Formula & Case & Method & Remark & Result \\
\hline
HfO$_{2}$:Gd (Pca2₁, 6.25% cation-site substitution, 1.56% of O sites vacant for charge balance) & ε = -3% (biaxial), (111) film, Hf$_{30}$Gd$_{2}$O$_{63}$ SQS supercell, uniform P reversal, spacer and polar layers trading places & r2SCAN+rVV10 & not checked against measurements & barrier height for polarization switching 49.8 meV per formula unit; energy difference between the reversed and initial states at fixed dopant positions 20.0 meV per formula unit; P$_{s}$ along c (ΔP/2) 54.6 μC cm⁻²; out-of-plane component of the spontaneous polarization (P$_{s}$) 32.9 μC cm⁻² \\
Al$_{0.75}$Sc$_{0.25}$N:As (wurtzite, 2.08% of anion sites substituted) & 0 GPa, one Al$_{36}$Sc$_{12}$N$_{47}$As quasirandom supercell, spatially uniform +P to −P switching through P6_3/mmc & DFT (r2SCAN) & not checked against measurements & barrier height for polarization switching 173.6 meV per formula unit; energy difference between the reversed and initial states at fixed dopant positions 16.3 meV per formula unit; P$_{s}$ along c (ΔP/2) 113.5 μC cm⁻² \\
Pca2₁ Hf$_{0.5}$Zr$_{0.5}$O$_{2}$ with 3.12% La on cation sites and 1.56% H on anion sites & unstressed, a single quasi-random Zr$_{16}$Hf$_{15}$LaO$_{63}$H supercell, uniform P reversal in which polar and spacer layers trade places & r2SCAN+rVV10 & not checked against measurements; another path to the same state is lower & barrier height for polarization switching 94.6 meV per formula unit \\
Hf$_{0.5}$Zr$_{0.5}$O$_{2}$:(Y,Ta) in the polar Pca2₁ phase, on 6.25% and 6.25% of cation sites respectively & (001)-oriented film at 0% biaxial strain, single Hf$_{14}$Zr$_{14}$Y$_{2}$Ta$_{2}$O$_{64}$ special quasirandom structure, lowest unconstrained polarization-switching path found for 32 formula units & DFT (LDA) & not checked against measurements & barrier height for polarization switching 35.9 meV per formula unit \\
wurtzite GaN co-doped with Zn (16.7% of cation sites) and Si (16.7% of cation sites) & (0001) layer under equibiaxial strain of +2%, one Ga$_{32}$Zn$_{8}$Si$_{8}$N$_{48}$ special quasi-random cell, domain-wall-free polarity inversion through the h-BN-like layered structure & DFT (r2SCAN) & not checked against measurements & barrier height for polarization switching 480.2 meV per formula unit; energy difference between the reversed and initial states at fixed dopant positions 1.5 meV per formula unit; P$_{s}$ along c (ΔP/2) 129.3 μC cm⁻² \\
wurtzite GaN co-doped with Be (25% of cation sites) and Hf (25% of cation sites) & cell relaxed to zero stress, single Ga$_{24}$Be$_{12}$Hf$_{12}$N$_{48}$ SQS, lowest-energy polarization inversion path found with no imposed uniformity, 48 f.u. & DFT (LDA) & not checked against measurements & barrier height for polarization switching 65.0 meV per formula unit \\
wurtzite ZnO with yttrium substituted on 8.33% of cation sites and a compensating cation-vacancy concentration of 4.17% of cation sites & cell relaxed to zero stress, single Zn$_{42}$Y$_{4}$O$_{48}$ SQS, lowest-energy polarization inversion path found with no imposed uniformity, 48 f.u. & DFT (r2SCAN) & not checked against measurements & barrier height for polarization switching 54.8 meV per formula unit \\
Pca2₁ Hf$_{0.5}$Zr$_{0.5}$O$_{2}$ with 12.5% Y on cation sites and 6.25% F on anion sites & cell relaxed to zero stress, single Hf$_{14}$Zr$_{14}$Y$_{4}$O$_{60}$F$_{4}$ SQS, lowest-energy polarization inversion path found with no imposed uniformity, 32 f.u. & DFT-PBEsol & not checked against measurements & barrier height for polarization switching 38.0 meV per formula unit \\